Relaxed structures from a DFT study of Ga on Si's site next to a vacancy of C in SiC (P63mc)

They can include metastable forms and reference structures, such as a clean host or a free molecule. Learned potentials proposed many of the starting structures, and made any amorphous part.

A periodic cell (C199GaSi199, charge -1), relaxed in HSE06:
399
Lattice="15.3638 0 0 -7.6819 13.3055 0 0 0 20.1123" pbc="T T T"
Si 7.676 2.658 0
Si 10.748 2.659 0.001
Si 13.821 2.654 0
Si 9.203 5.325 0.004
Si 12.281 5.32 0
Si 7.658 7.981 0.025
Si 10.738 7.984 0.002
Si -3.074 10.641 -0.001
Si 3.079 10.619 0.011
Si 6.121 10.612 0.038
Si 9.215 10.638 0.006
Si -4.611 13.299 -0.001
Si -1.536 13.301 -0.001
Si 1.538 13.296 0.003
Si 4.606 13.295 0.007
Si 7.673 13.287 0.006
Si 4.413 7.836 0.066
C 6.099 5.318 1.849
C 0.009 0.011 1.89
C 3.083 0.007 1.885
C 6.156 0 1.884
C 12.298 0 1.892
C 1.532 2.656 1.881
C 4.608 2.65 1.878
C 7.68 2.672 1.886
C 10.753 2.666 1.887
C 13.825 2.662 1.886
C -0.004 5.32 1.878
C 3.064 5.276 1.853
C 9.208 5.337 1.889
C 12.286 5.324 1.885
C -4.593 7.99 1.887
C -1.53 7.983 1.881
C 1.522 7.995 1.853
C 7.769 8.061 1.863
C -3.057 10.648 1.885
C 0.017 10.643 1.883
C 3.128 10.588 1.898
C -6.114 10.673 1.89
C 6.185 10.679 1.912
C 1.551 13.295 1.888
Si 3.136 7.111 2.263
Si 0.001 1.779 2.514
Si 3.077 1.777 2.509
Si 6.147 1.778 2.509
Si 9.218 1.777 2.513
Si 12.288 1.776 2.516
Si -1.54 4.438 2.511
Si 1.534 4.434 2.504
Si 4.612 4.434 2.494
Si 10.743 4.444 2.514
Si 7.649 4.473 2.506
Si -3.067 7.1 2.512
Si 0.01 7.094 2.505
Si 9.218 7.12 2.517
Si -4.595 9.765 2.514
Si -1.521 9.758 2.51
Si 1.563 9.751 2.508
Si 7.722 9.784 2.518
Si -6.132 12.433 2.516
Si -3.063 12.422 2.512
Si 0.01 12.416 2.511
Si 3.098 12.39 2.519
Si 6.159 12.43 2.528
Ga 6.097 7.257 2.565
Si 4.727 9.701 2.614
C 3.131 7.132 4.288
C 0.007 1.787 4.407
C 3.079 1.782 4.403
C 6.15 1.78 4.403
C 9.219 1.782 4.406
C 12.293 1.782 4.409
C -1.532 4.443 4.404
C 1.546 4.45 4.395
C 4.621 4.442 4.391
C 10.755 4.443 4.407
C 7.678 4.451 4.403
C -3.063 7.103 4.406
C 0.017 7.102 4.395
C 9.226 7.109 4.413
C -4.598 9.765 4.409
C -1.525 9.762 4.404
C 1.553 9.77 4.399
C 7.695 9.772 4.418
C -6.136 12.43 4.411
C -3.065 12.424 4.405
C 0.007 12.423 4.404
C 3.08 12.427 4.41
C 6.159 12.439 4.419
C 6.158 7.119 4.543
C 4.631 9.804 4.488
Si 0.011 0.014 5.032
Si 3.081 0.009 5.026
Si 6.153 0.007 5.024
Si 9.224 0.008 5.024
Si 12.298 0.008 5.031
Si -1.532 2.669 5.025
Si 1.546 2.676 5.021
Si 4.616 2.675 5.019
Si 7.682 2.676 5.02
Si 10.756 2.67 5.026
Si -3.07 5.329 5.024
Si 0.01 5.33 5.018
Si 6.147 5.345 5.038
Si 9.215 5.335 5.023
Si 3.097 5.357 4.972
Si -4.603 7.99 5.028
Si -1.522 7.987 5.02
Si 1.578 7.987 4.975
Si 4.627 8.006 5.044
Si -3.063 10.65 5.025
Si 0.014 10.648 5.021
Si -6.136 10.653 5.032
Si 3.085 10.662 5.045
Si 7.689 7.997 5.055
Si 6.167 10.669 5.056
C 0.009 0.01 6.92
C 3.08 0.008 6.914
C 6.151 0.006 6.912
C 9.222 0.007 6.914
C 12.296 0.007 6.919
C -1.533 2.667 6.913
C 1.543 2.671 6.909
C 4.615 2.669 6.909
C 7.685 2.668 6.912
C 10.757 2.667 6.914
C -3.07 5.328 6.912
C 0.006 5.329 6.906
C 3.082 5.342 6.882
C 6.148 5.32 6.93
C 9.22 5.33 6.914
C -4.601 7.991 6.917
C -1.528 7.988 6.908
C 1.554 7.986 6.884
C 4.602 7.997 6.937
C 7.7 8 6.942
C 0.007 10.65 6.91
C -6.134 10.654 6.922
C -3.065 10.65 6.913
C 3.072 10.656 6.93
C 6.162 10.658 6.939
Si 1.544 0.897 7.541
Si 4.615 0.896 7.538
Si 7.686 0.895 7.539
Si 10.758 0.893 7.543
Si 13.833 0.893 7.543
Si 0.005 3.555 7.536
Si 3.08 3.565 7.524
Si 6.149 3.554 7.545
Si 9.22 3.556 7.54
Si 12.294 3.554 7.54
Si -1.531 6.214 7.535
Si 1.547 6.218 7.523
Si 4.613 6.219 7.54
Si 7.684 6.218 7.546
Si 10.757 6.216 7.541
Si -3.064 8.875 7.539
Si 0.014 8.871 7.525
Si 3.074 8.878 7.547
Si -4.601 11.539 7.543
Si -1.529 11.536 7.539
Si 1.539 11.539 7.546
Si 4.615 11.537 7.549
Si 6.151 8.878 7.551
Si 9.229 8.88 7.555
Si 7.695 11.541 7.555
C 1.54 0.892 9.434
C 4.612 0.891 9.432
C 7.684 0.891 9.433
C 10.757 0.89 9.436
C 13.83 0.89 9.437
C 6.148 3.548 9.438
C 0.001 3.551 9.43
C 3.075 3.556 9.423
C 9.22 3.552 9.435
C 12.292 3.551 9.433
C -1.535 6.212 9.429
C 1.539 6.213 9.423
C 4.609 6.212 9.436
C 7.684 6.213 9.44
C 10.756 6.213 9.435
C -3.069 8.873 9.434
C 0.005 8.871 9.424
C 3.07 8.876 9.441
C 6.147 8.875 9.444
C 9.226 8.877 9.446
C -4.604 11.536 9.437
C -1.533 11.534 9.432
C 1.536 11.537 9.438
C 4.611 11.535 9.442
C 7.689 11.537 9.446
Si 1.539 2.666 10.049
Si 0.003 5.326 10.047
Si 3.074 5.326 10.05
Si -1.532 7.986 10.049
Si 0.003 0.004 10.059
Si 3.076 0.004 10.054
Si 6.148 0.003 10.052
Si 9.219 0.004 10.056
Si 12.293 0.003 10.058
Si -1.535 2.664 10.054
Si 4.61 2.665 10.05
Si 7.683 2.663 10.055
Si 10.755 2.664 10.055
Si -3.072 5.325 10.053
Si 6.146 5.325 10.054
Si 9.219 5.326 10.056
Si -4.606 7.986 10.059
Si 1.537 7.985 10.052
Si 4.609 7.986 10.056
Si 7.685 7.987 10.059
Si -6.14 10.649 10.063
Si -3.069 10.647 10.054
Si 0.002 10.645 10.051
Si 3.073 10.648 10.058
Si 6.149 10.648 10.061
C 3.072 -0.001 11.941
C 6.145 -0.001 11.939
C 9.218 0 11.942
C 12.291 0 11.946
C 15.362 -0.001 11.946
C 1.535 2.66 11.936
C 4.606 2.66 11.938
C 7.682 2.66 11.941
C 10.754 2.661 11.942
C 13.826 2.661 11.941
C -0.002 5.322 11.935
C 3.069 5.321 11.937
C 6.144 5.322 11.941
C 9.218 5.323 11.944
C 12.29 5.322 11.94
C -1.538 7.983 11.937
C 1.533 7.982 11.939
C 4.607 7.983 11.943
C 7.681 7.984 11.946
C 10.753 7.983 11.946
C -6.146 10.645 11.949
C -3.074 10.644 11.942
C -0.001 10.643 11.939
C 3.072 10.645 11.944
C 6.145 10.644 11.948
Si -0.002 1.773 12.57
Si 3.07 1.773 12.567
Si 6.144 1.773 12.567
Si 9.217 1.773 12.571
Si 12.289 1.773 12.572
Si -1.539 4.434 12.567
Si 1.532 4.433 12.564
Si 4.607 4.434 12.566
Si 7.681 4.434 12.569
Si 10.753 4.435 12.571
Si -3.075 7.095 12.569
Si -0.003 7.094 12.566
Si 3.07 7.094 12.567
Si 6.143 7.096 12.572
Si 9.214 7.097 12.576
Si -4.61 9.757 12.574
Si -1.538 9.756 12.569
Si 1.535 9.756 12.569
Si 4.608 9.756 12.574
Si 7.679 9.756 12.578
Si -6.147 12.418 12.574
Si -3.074 12.418 12.569
Si -0.001 12.417 12.568
Si 3.071 12.418 12.572
Si 6.144 12.415 12.578
C -0.007 1.767 14.461
C 3.067 1.769 14.458
C 6.143 1.77 14.458
C 9.216 1.769 14.462
C 12.286 1.769 14.464
C -1.543 4.43 14.459
C 1.527 4.427 14.454
C 4.604 4.43 14.456
C 7.68 4.43 14.458
C 10.749 4.432 14.463
C -3.08 7.092 14.46
C -0.009 7.09 14.456
C 3.065 7.09 14.457
C 6.139 7.092 14.463
C 9.208 7.095 14.471
C -4.614 9.755 14.465
C -1.54 9.754 14.46
C 1.532 9.753 14.459
C 4.604 9.751 14.465
C 7.676 9.753 14.471
C -6.15 12.415 14.464
C -3.076 12.415 14.461
C -0.003 12.415 14.46
C 3.069 12.415 14.462
C 6.14 12.408 14.473
Si 1.529 2.654 15.079
Si 4.605 2.656 15.078
Si 7.679 2.657 15.082
Si 10.75 2.657 15.086
Si 13.822 2.656 15.084
Si -0.007 5.316 15.079
Si 3.063 5.313 15.073
Si 6.143 5.315 15.078
Si 9.212 5.319 15.087
Si 12.285 5.318 15.084
Si -1.544 7.978 15.08
Si 1.528 7.976 15.077
Si 4.602 7.976 15.085
Si 7.668 7.981 15.101
Si 10.747 7.98 15.086
Si -3.077 10.641 15.084
Si -0.003 10.641 15.082
Si 3.069 10.641 15.083
Si 6.138 10.631 15.102
Si 9.213 10.641 15.089
Si -4.613 13.302 15.083
Si -1.539 13.302 15.082
Si 1.533 13.301 15.086
Si 4.604 13.299 15.089
Si 7.676 13.297 15.089
C 1.524 2.647 16.962
C 4.604 2.651 16.96
C 7.679 2.653 16.966
C 10.749 2.655 16.971
C 13.819 2.653 16.969
C -0.011 5.313 16.964
C 3.056 5.304 16.951
C 6.143 5.31 16.955
C 9.209 5.318 16.971
C 12.282 5.317 16.969
C -1.549 7.977 16.963
C 1.52 7.973 16.958
C 4.589 7.965 16.967
C 7.658 7.981 16.993
C 10.743 7.979 16.969
C -3.078 10.64 16.968
C -0.004 10.64 16.967
C 3.068 10.639 16.964
C 6.132 10.619 16.995
C 9.21 10.64 16.971
C -4.615 13.299 16.968
C -1.539 13.3 16.967
C 1.533 13.298 16.972
C 4.603 13.296 16.975
C 7.672 13.291 16.974
Si 1.528 0.874 17.599
Si 4.605 0.88 17.596
Si 7.68 0.881 17.6
Si 10.75 0.881 17.603
Si 13.821 0.878 17.603
Si -0.008 3.539 17.596
Si 3.063 3.53 17.587
Si 6.14 3.539 17.593
Si 9.212 3.544 17.601
Si 12.284 3.543 17.6
Si -1.546 6.203 17.596
Si 1.527 6.199 17.589
Si 4.596 6.182 17.574
Si 7.67 6.203 17.608
Si 10.744 6.205 17.601
Si -3.084 8.865 17.598
Si -0.014 8.865 17.59
Si 3.055 8.862 17.585
Si 9.205 8.866 17.604
Si -4.616 11.525 17.6
Si -1.54 11.526 17.598
Si 1.536 11.522 17.604
Si 4.602 11.52 17.611
Si 7.669 11.514 17.612
Si 6.101 8.84 17.655
C 4.585 6.132 19.433
C 1.526 0.867 19.489
C 4.608 0.876 19.485
C 7.684 0.88 19.491
C 10.753 0.882 19.494
C 13.822 0.878 19.494
C -0.008 3.538 19.486
C 3.056 3.51 19.471
C 6.142 3.531 19.477
C 9.213 3.546 19.492
C 12.285 3.544 19.491
C -1.546 6.204 19.486
C 1.526 6.198 19.478
C 7.666 6.205 19.495
C 10.744 6.208 19.491
C -3.087 8.867 19.488
C -0.029 8.868 19.474
C 3.02 8.869 19.457
C 9.2 8.87 19.483
C -4.612 11.526 19.489
C -1.537 11.527 19.488
C 1.541 11.521 19.498
C 4.603 11.52 19.501
C 7.663 11.505 19.502
C 6.047 8.808 19.589
Si 1.525 2.642 20.108
Si 4.606 2.65 20.105
Si -0.008 5.315 20.105
Si 3.058 5.277 20.086
Si 6.127 5.309 20.108
Si -1.551 7.98 20.108
Si 1.503 7.983 20.088
Si -0.001 10.639 20.11

A periodic cell (C199GaSi199, charge +1), relaxed in DD-r2SCAN (15.1% exact exchange):
399
Lattice="15.3472 0 0 -7.6736 13.291 0 0 0 20.0951" pbc="T T T"
C 0.001 0 1.885
C 6.14 0.001 1.882
C 9.209 0.001 1.883
C 12.279 0.001 1.886
C -1.533 2.66 1.884
C 1.537 2.659 1.884
C 4.607 2.66 1.879
C 7.675 2.659 1.883
C 10.744 2.66 1.886
C -3.07 5.318 1.885
C 0.001 5.319 1.884
C 3.07 5.317 1.883
C 6.139 5.317 1.883
C 9.208 5.318 1.883
C -4.604 7.976 1.884
C -1.536 7.978 1.879
C 1.537 7.978 1.879
C 4.604 7.976 1.883
C 7.674 7.975 1.883
C -6.139 10.633 1.884
C -3.069 10.634 1.882
C 0.001 10.635 1.882
C 3.071 10.635 1.883
C 6.139 10.633 1.883
C -4.603 13.289 1.879
Si 0.007 1.771 2.492
Si 3.078 1.769 2.503
Si 6.14 1.772 2.509
Si 9.206 1.772 2.508
Si 12.275 1.771 2.49
Si -1.533 4.438 2.492
Si 1.538 4.433 2.511
Si 4.605 4.431 2.51
Si 7.672 4.432 2.51
Si 10.74 4.434 2.507
Si -3.069 7.094 2.508
Si 0.001 7.099 2.503
Si 3.07 7.09 2.51
Si 6.139 7.089 2.511
Si 9.208 7.091 2.51
Si -4.603 9.748 2.51
Si -1.534 9.75 2.509
Si 1.535 9.749 2.509
Si 4.604 9.746 2.51
Si 7.674 9.746 2.51
Si -6.134 12.404 2.508
Si -3.067 12.405 2.509
Si 0 12.406 2.509
Si 3.067 12.404 2.508
Si 6.14 12.402 2.507
C 0.006 1.77 4.412
C 3.079 1.766 4.385
C 6.143 1.772 4.4
C 9.212 1.773 4.402
C 12.277 1.772 4.412
C -1.534 4.437 4.412
C 1.534 4.43 4.401
C 4.604 4.43 4.401
C 7.674 4.431 4.402
C 10.743 4.433 4.401
C -3.068 7.09 4.402
C -0.001 7.101 4.385
C 3.068 7.09 4.401
C 6.139 7.089 4.402
C 9.209 7.09 4.402
C -4.603 9.748 4.402
C 4.604 9.748 4.402
C 7.674 9.747 4.402
C -1.535 9.751 4.399
C 1.536 9.752 4.4
C -6.138 12.407 4.402
C -3.067 12.404 4.399
C 0.003 12.407 4.401
C 3.072 12.409 4.402
C 6.14 12.405 4.401
Si -1.532 2.661 4.875
Si 3.076 -0.001 5.021
Si 6.14 0.001 5.021
Si 9.208 0 5.022
Si 1.561 2.658 5.018
Si 4.608 2.657 5.019
Si 7.673 2.66 5.02
Si 10.733 2.667 5.015
Si 0.012 5.341 5.018
Si 3.07 5.317 5.023
Si 6.137 5.317 5.022
Si 9.203 5.32 5.021
Si 12.269 5.324 5.016
Si -4.605 7.977 5.021
Si -1.533 7.982 5.021
Si 1.535 7.98 5.019
Si 4.603 7.974 5.022
Si 7.672 7.974 5.022
Si -6.138 10.632 5.021
Si -3.068 10.635 5.022
Si 0.001 10.635 5.021
Si 3.07 10.633 5.02
Si 6.139 10.627 5.021
Si 4.606 13.28 5.015
Si 7.675 13.281 5.016
C 0.001 0.015 6.901
C 6.142 0 6.906
C 9.21 0.002 6.907
C 12.278 0.015 6.901
C 1.595 2.598 6.864
C 4.614 2.655 6.904
C 7.681 2.657 6.906
C 10.755 2.652 6.901
C -3.056 5.311 6.901
C 3.063 5.313 6.907
C 6.137 5.316 6.907
C 9.209 5.316 6.907
C -0.022 5.399 6.864
C -4.602 7.974 6.906
C -1.544 7.992 6.905
C 1.536 7.986 6.904
C 4.603 7.974 6.907
C 7.672 7.975 6.907
C -6.139 10.636 6.906
C -3.069 10.634 6.907
C 0.001 10.637 6.906
C 3.071 10.641 6.906
C 6.138 10.634 6.907
C -4.595 13.275 6.905
Si 1.56 0.881 7.534
Si 4.608 0.883 7.535
Si 7.672 0.885 7.538
Si 10.733 0.881 7.544
Si 3.071 3.536 7.532
Si 6.14 3.545 7.537
Si 9.199 3.552 7.543
Si -1.527 6.228 7.534
Si 1.528 6.209 7.532
Si 4.598 6.2 7.537
Si 7.668 6.204 7.538
Si 10.732 6.207 7.543
Si -3.07 8.869 7.538
Si -0.002 8.866 7.535
Si 3.07 8.862 7.537
Si 6.136 8.856 7.538
Si 9.204 8.859 7.539
Si -4.598 11.515 7.538
Si -1.535 11.52 7.536
Si 1.532 11.519 7.538
Si 4.606 11.508 7.543
Si 7.671 11.508 7.543
Si 13.811 0.807 7.571
Ga 0.034 3.565 7.556
Si 12.208 3.583 7.571
C 1.536 0.885 9.424
C 4.604 0.885 9.425
C 7.672 0.886 9.426
C 10.739 0.885 9.427
C 13.808 0.893 9.426
C 3.061 3.541 9.424
C 6.137 3.544 9.426
C 9.208 3.544 9.427
C 12.281 3.538 9.426
C -1.535 6.205 9.424
C 1.527 6.198 9.424
C 4.6 6.201 9.426
C 7.672 6.202 9.426
C 10.743 6.201 9.426
C -3.071 8.862 9.427
C -0.002 8.862 9.425
C 3.067 8.86 9.426
C 6.137 8.861 9.426
C 9.206 8.86 9.426
C -4.605 11.518 9.427
C -1.536 11.519 9.426
C 1.533 11.519 9.426
C 4.603 11.52 9.427
C 7.672 11.52 9.426
C -0.019 3.534 9.52
Si 3.072 -0.001 10.05
Si 6.136 -0.001 10.049
Si 4.599 2.657 10.047
Si 3.063 5.314 10.046
Si 6.135 5.316 10.049
Si -4.604 7.978 10.05
Si -1.535 7.978 10.05
Si 1.531 7.972 10.047
Si 4.601 7.973 10.049
Si 7.672 7.974 10.05
Si -6.137 10.632 10.05
Si -3.07 10.633 10.05
Si -0.003 10.632 10.049
Si 0.013 -0.001 10.051
Si -1.531 2.661 10.081
Si 1.53 2.654 10.064
Si 7.668 2.657 10.05
Si 10.732 2.65 10.056
Si -3.064 5.33 10.051
Si -0.007 5.315 10.064
Si 9.205 5.318 10.052
Si 3.065 10.63 10.05
Si 6.138 10.631 10.052
Si 1.527 13.287 10.052
Si 4.591 13.287 10.056
C 3.069 0 11.932
C 6.138 0 11.932
C 9.207 0 11.932
C 12.276 0 11.933
C 15.344 0.002 11.93
C 1.538 2.654 11.945
C 4.602 2.658 11.931
C 7.672 2.658 11.931
C 10.742 2.658 11.933
C -0.003 5.322 11.945
C 3.066 5.315 11.93
C 6.137 5.316 11.931
C 9.207 5.316 11.932
C 12.277 5.314 11.93
C -1.536 7.975 11.932
C 1.533 7.974 11.931
C 4.602 7.974 11.931
C 7.672 7.974 11.932
C 10.742 7.974 11.931
C -3.07 10.633 11.932
C -0.001 10.633 11.932
C 3.068 10.632 11.931
C 6.137 10.633 11.932
C 9.206 10.633 11.931
C 13.8 2.652 11.951
Si 0 1.773 12.569
Si 3.071 1.771 12.567
Si 6.136 1.772 12.561
Si 9.204 1.771 12.562
Si 12.271 1.769 12.573
Si -1.535 4.431 12.569
Si 1.534 4.43 12.565
Si 4.601 4.43 12.56
Si 7.671 4.431 12.561
Si 10.741 4.431 12.562
Si -3.07 7.09 12.561
Si -0.001 7.091 12.567
Si 3.067 7.087 12.56
Si 6.137 7.088 12.561
Si 9.207 7.089 12.562
Si -4.605 9.747 12.561
Si -1.536 9.747 12.562
Si 1.533 9.746 12.561
Si 4.602 9.745 12.562
Si 7.673 9.746 12.562
Si -6.138 12.405 12.561
Si -3.07 12.405 12.562
Si -0.003 12.404 12.562
Si 3.066 12.402 12.563
Si 6.138 12.404 12.562
C -3.07 7.088 14.45
C 6.138 7.089 14.45
C -4.605 9.747 14.45
C -6.14 12.405 14.45
C -0.002 1.771 14.455
C 3.07 1.771 14.455
C 6.138 1.772 14.45
C 9.207 1.772 14.45
C 12.273 1.77 14.458
C -1.537 4.43 14.455
C 1.534 4.431 14.454
C 4.603 4.43 14.45
C 7.672 4.431 14.45
C 10.742 4.43 14.45
C -0.001 7.091 14.455
C 3.068 7.088 14.45
C 9.207 7.089 14.45
C -1.536 9.747 14.45
C 1.534 9.747 14.45
C 4.603 9.747 14.45
C 7.672 9.747 14.45
C -3.07 12.405 14.45
C -0.001 12.405 14.45
C 3.068 12.405 14.45
C 6.137 12.405 14.45
Si -0.001 -0.001 15.073
Si 3.069 0 15.072
Si 6.138 0 15.071
Si 9.207 0 15.071
Si 1.535 2.658 15.073
Si 4.604 2.659 15.072
Si 7.672 2.659 15.071
Si 10.74 2.658 15.074
Si 13.81 2.658 15.074
Si -3.071 5.317 15.073
Si 0 5.318 15.073
Si 3.069 5.317 15.072
Si 6.137 5.317 15.071
Si 9.207 5.317 15.071
Si -4.605 7.975 15.071
Si -1.536 7.976 15.072
Si 1.534 7.975 15.072
Si 4.603 7.974 15.071
Si 7.672 7.975 15.071
Si -6.14 10.633 15.071
Si -3.07 10.633 15.071
Si -0.001 10.633 15.071
Si 3.068 10.632 15.071
Si 6.138 10.632 15.071
Si 4.602 13.289 15.074
C -0.001 0 16.957
C 3.069 0 16.956
C 6.139 0.001 16.955
C 9.208 0.001 16.955
C 12.277 0 16.957
C -1.536 2.658 16.958
C 1.534 2.658 16.957
C 4.604 2.659 16.956
C 7.673 2.659 16.955
C 10.742 2.659 16.957
C -3.071 5.317 16.957
C -0.001 5.317 16.957
C 3.069 5.317 16.956
C 6.138 5.317 16.955
C 9.208 5.317 16.956
C -4.605 7.975 16.955
C -1.536 7.975 16.956
C 1.535 7.975 16.956
C 4.604 7.975 16.955
C 7.673 7.975 16.955
C -6.14 10.633 16.955
C -3.07 10.633 16.954
C 0 10.633 16.955
C 3.069 10.633 16.955
C 6.138 10.633 16.956
Si 1.535 0.886 17.582
Si 4.604 0.886 17.582
Si 7.673 0.887 17.582
Si 10.742 0.886 17.583
Si 13.812 0.886 17.582
Si 0 3.545 17.582
Si 3.07 3.545 17.583
Si 6.139 3.545 17.582
Si 9.207 3.545 17.583
Si 12.277 3.545 17.582
Si -1.535 6.204 17.582
Si 1.535 6.203 17.583
Si 4.604 6.203 17.583
Si 7.673 6.203 17.583
Si 10.742 6.204 17.583
Si -3.071 8.862 17.582
Si 0 8.862 17.582
Si 3.07 8.861 17.582
Si 6.138 8.861 17.583
Si 9.208 8.861 17.582
Si -4.605 11.519 17.582
Si -1.535 11.519 17.582
Si 1.534 11.519 17.582
Si 4.604 11.518 17.583
Si 7.673 11.518 17.583
C 1.535 0.886 19.474
C 4.604 0.887 19.473
C 7.674 0.887 19.473
C 10.743 0.887 19.474
C 13.813 0.886 19.475
C 0.001 3.545 19.474
C 3.07 3.545 19.474
C 6.14 3.546 19.473
C 9.208 3.545 19.475
C 12.277 3.545 19.475
C -1.535 6.204 19.474
C 1.535 6.204 19.474
C 4.604 6.203 19.474
C 7.673 6.203 19.474
C 10.743 6.203 19.474
C -3.071 8.862 19.472
C 0 8.862 19.472
C 3.07 8.862 19.473
C 6.139 8.861 19.474
C 9.208 8.861 19.474
C -4.604 11.519 19.472
C -1.535 11.52 19.473
C 1.535 11.52 19.473
C 4.604 11.52 19.475
C 7.674 11.519 19.474
Si 0.002 0 20.089
Si 3.071 -0.001 20.09
Si 6.139 0 20.092
Si 9.207 0 20.092
Si 12.277 0 20.089
Si -1.534 2.659 20.084
Si 1.537 2.659 20.09
Si 4.606 2.659 20.091
Si 7.673 2.659 20.092
Si 10.742 2.659 20.089
Si -3.07 5.319 20.089
Si 0.001 5.319 20.09
Si 3.07 5.318 20.093
Si 6.139 5.317 20.093
Si 9.207 5.318 20.092
Si -4.604 7.977 20.092
Si -1.536 7.978 20.09
Si 1.536 7.977 20.091
Si 4.604 7.975 20.093
Si 7.673 7.975 20.093
Si -6.138 10.633 20.092
Si -3.069 10.634 20.092
Si 0 10.634 20.092
Si 3.069 10.633 20.092
Si 6.139 10.632 20.092
